formula	space group	theory	remark	highest Γ-point phonon frequency [cm-1]
LaPt2GeSi	Pmm2	PET-OMat-S (machine-learned potential)	without LO-TO splitting	323
SrCoNiAs2	I-4m2	SevenNet-l3i5 (machine-learned potential)	without LO-TO splitting	210
BiSbSe3	R3m	PBE+D3(BJ)	without LO-TO splitting	194
WMoS3Te	Pm	rev-vdW-DF2	without LO-TO splitting	419
Tl2VCS	P-6m2	SevenNet-l3i5 (machine-learned potential)	without LO-TO splitting	491
HfZrNbN3	Imm2	PET-OMat-S (machine-learned potential)	without LO-TO splitting	531
WSiC2	Pmn2_1	MACE-MPA-0 (machine-learned potential)	without LO-TO splitting	669
BaHfSbBi	R3m	PET-OMat-S (machine-learned potential)	without LO-TO splitting	131